| Compound | Case | Functional | Remark | Strongest-binding-site segregation energy, relative to the most stable site in bulk W (negative if bound) [eV] |
|---|---|---|---|---|
| oxygen at a Σ7 (321)[-111] symmetrical tilt grain boundary in body-centered cubic tungsten | with 1.06 solute atoms per square nanometre | DFT-PBEsol | the same calculation in r2SCAN missed its lab check | -2.93 |